First-principles data

[r2SCAN+rVV10] KSbTe2 (R-3m, No. 166): lowest optical phonon frequency ω_opt(Γ) = 64 cm^-1, highest Γ-point phonon frequency including LO–TO splitting = 170 cm^-1
[r2SCAN+rVV10] Sn2SBr2 (P-3m1, No. 164): lowest optical phonon frequency ω_opt(Γ) = 26 cm^-1, highest Γ-point phonon frequency including LO–TO splitting = 228 cm^-1, mean polar phonon frequency = 26 cm^-1
[r2SCAN+rVV10] aluminum fluoride (AlF3) (Fd-3m, No. 227): lowest optical phonon frequency ω_opt(Γ) = 175 cm^-1, highest Γ-point phonon frequency including LO–TO splitting = 766 cm^-1
[r2SCAN+rVV10] K2HfO3 (P6_3/mcm, No. 193): lowest optical phonon frequency ω_opt(Γ) = 41 cm^-1, highest Γ-point phonon frequency including LO–TO splitting = 645 cm^-1
[r2SCAN+rVV10] K2Mg2Si2O7 (P-31m, No. 162): lowest optical phonon frequency ω_opt(Γ) = 141 cm^-1, highest Γ-point phonon frequency including LO–TO splitting = 1022 cm^-1
[r2SCAN+rVV10] CsK2Sb (Fm-3m): lowest optical phonon frequency ω_opt(Γ) = 56 cm^-1, highest Γ-point phonon frequency including LO–TO splitting = 126 cm^-1
[r2SCAN+rVV10] demicheleite-(Br) (BiSBr) (Pnma): lowest optical phonon frequency ω_opt(Γ) = 28 cm^-1, highest Γ-point phonon frequency including LO–TO splitting = 304 cm^-1, mean polar phonon frequency = 58 cm^-1
[r2SCAN+rVV10] PdPtAgH (P3m1): lowest optical phonon frequency ω_opt(Γ) = 54 cm^-1, maximum zone-center phonon frequency without the nonanalytic correction = 513 cm^-1